We ran PBEsol on r²SCAN geometries on antimony diffusing interstitially in cubic hafnium(III) nitride (HfN) (Fm-3m) (remark: not checked against measurements) and found that its activation energy for migration in three dimensions is 3.38 eV, its highest saddle-point energy along the Sb diffusion path relative to bulk Sb is 16.32 eV, its ΔE (true interstitial − most stable form, on a host atom's site) is 3.32 eV and its migration barrier for purely interstitial diffusion, without occupying a host lattice site is 0.15 eV.

When migration of the complex of substitutional In and a vacancy on Ni sites along the Σ3 (111) symmetric tilt grain boundary about [1-10] in CsCl-structured NiAl is calculated with PBEsol (remark: not checked against measurements; a lower path may exist), the activation energy for migration along [1-10] is 3.04 eV, the activation energy for migration along [11-2] is 3.04 eV, the lowest-direction migration energy relative to bulk is 0.43 eV and the migration barrier in the easiest direction minus the bulk's, plus the segregation energy is -1.28 eV.

We ran RPBE on diffusion of the Cr_Nb-V_Nb complex in cubic columbium (Nb) (Im-3m) (path: the lowest for long-range travel) (remark: an unconfirmed saddle) and found that its barrier height for migration is 1.04 eV.

We ran PBEsol on r²SCAN geometries on cadmium diffusing by the vacancy mechanism in cubic rhodium aluminide (RhAl) (Pm-3m) (substitutional on the Rh site, paired with V_Rh) (remark: not checked against measurements; an upper bound; activation energies built on it missed their lab check) and found that its activation energy for migration in three dimensions is 3.49 eV and its energy of the highest solute–vacancy exchange transition state above the lowest-energy solute–vacancy pair is 1.35 eV.

When sodium diffusing interstitially in hexagonal tantalum(III) nitride (TaN) (P-6m2) is calculated with PBEsol on r²SCAN geometries (remark: not checked against measurements), the E_m along [001] is 2.96 eV, the activation energy for migration in three dimensions is 3.13 eV and the highest saddle-point energy along the Na diffusion path relative to bulk Na is 14.00 eV.

We ran HSE06 on antimony diffusing interstitially in tetragonal hafnium(IV) silicate (HfSiO4) (I4_1/amd) (path: the lowest for long-range travel along one line, charge +3) (remark: not checked against measurements) and found that its barrier height for migration is 1.94 eV.

When Mn migration by the interstitial mechanism in RuSi (Pm-3m) is calculated with r2SCAN (remark: not checked against measurements), the activation energy for migration in three dimensions is 0.44 eV, the highest saddle-point energy along the Mn diffusion path relative to bulk Mn is 6.80 eV, the ΔE (true interstitial − most stable form, on a host atom's site) is 0.03 eV and the migration barrier for purely interstitial diffusion, without occupying a host lattice site is 0.41 eV.

When magnesium diffusing by the vacancy mechanism in cubic trinickel silicide (Ni3Si) (Pm-3m) (substitutional on the Ni site, paired with V_Ni) is calculated with RPBE on r²SCAN geometries (remark: not checked against measurements; an upper bound; activation energies built on it missed their lab check), the activation energy for migration in three dimensions is 1.02 eV and the energy of the highest solute–vacancy exchange transition state above the lowest-energy solute–vacancy pair is 0.29 eV.